{"compound": "Ta₂H₃", "space_group": "Pn-3m, cubic", "method": "r²SCAN", "mass per unit volume [g/cm^3]": 13.74, "crystal binding energy relative to isolated atoms [eV/atom]": 4.69, "total DOS at the Fermi energy [per eV per atom]": 0.303}
{"compound": "ScCuSrTe₃", "space_group": "Cmcm, orthorhombic", "method": "r2SCAN+rVV10", "mass per unit volume [g/cm^3]": 5.83, "decomposition energy ΔE_d (compound minus competing phases) [meV per atom]": -7, "crystal binding energy relative to isolated atoms [eV/atom]": 4.27}
{"compound": "NbTiO₄", "space_group": "P2₁2₁2, orthorhombic", "method": "r²SCAN", "mass per unit volume [g/cm^3]": 5.13, "decomposition energy ΔE_d (compound minus competing phases) [meV per atom]": 39, "crystal binding energy relative to isolated atoms [eV/atom]": 6.77, "total DOS at the Fermi energy [per eV per atom]": 0.43}
{"compound": "PaTe5", "space_group": "Cmcm", "method": "vdW-DF-cx", "mass per unit volume [g/cm^3]": 7.92, "total DOS at the Fermi energy [per eV per atom]": 0.664}
{"compound": "ZnIr₅NiLi₃", "space_group": "Cm, monoclinic", "method": "PBEsol", "mass per unit volume [g/cm^3]": 14.07, "decomposition energy ΔE_d (compound minus competing phases) [meV per atom]": 53, "total DOS at the Fermi energy [per eV per atom]": 0.63}
{"compound": "Nb₅Ta₃BaO₁₄", "space_group": "Pmc2₁, orthorhombic", "method": "r²SCAN", "mass per unit volume [g/cm^3]": 7.93, "decomposition energy ΔE_d (compound minus competing phases) [meV per atom]": -20, "crystal binding energy relative to isolated atoms [eV/atom]": 7.09}
{"compound": "Ca2Zr7O16", "space_group": "C2/m", "method": "r²SCAN", "mass per unit volume [g/cm^3]": 5.08, "decomposition energy ΔE_d (compound minus competing phases) [meV per atom]": 70, "crystal binding energy relative to isolated atoms [eV/atom]": 7.19}
{"compound": "WYC₂", "space_group": "Pnma, orthorhombic", "method": "r²SCAN", "mass per unit volume [g/cm^3]": 9.46, "decomposition energy ΔE_d (compound minus competing phases) [meV per atom]": 6, "crystal binding energy relative to isolated atoms [eV/atom]": 7.21, "total DOS at the Fermi energy [per eV per atom]": 0.28}
{"compound": "Sr₂GeI₂", "space_group": "C2/m, monoclinic", "method": "r²SCAN", "mass per unit volume [g/cm^3]": 4.34, "decomposition energy ΔE_d (compound minus competing phases) [meV per atom]": 44, "crystal binding energy relative to isolated atoms [eV/atom]": 3.42}
{"compound": "AlPdO₂", "space_group": "R-3m, rhombohedral", "method": "r²SCAN", "mass per unit volume [g/cm^3]": 6.63, "decomposition energy ΔE_d (compound minus competing phases) [meV per atom]": -11, "crystal binding energy relative to isolated atoms [eV/atom]": 5.57, "total DOS at the Fermi energy [per eV per atom]": 0.11}
{"compound": "Ti₃Hf₂GeO₁₂", "space_group": "Pc, monoclinic", "method": "r²SCAN", "mass per unit volume [g/cm^3]": 6.84, "decomposition energy ΔE_d (compound minus competing phases) [meV per atom]": 21, "crystal binding energy relative to isolated atoms [eV/atom]": 6.82}
{"compound": "Sn₂Cd₂AsP₃", "space_group": "C2, monoclinic", "method": "r2SCAN+rVV10", "mass per unit volume [g/cm^3]": 5.06, "decomposition energy ΔE_d (compound minus competing phases) [meV per atom]": 2, "crystal binding energy relative to isolated atoms [eV/atom]": 3.07}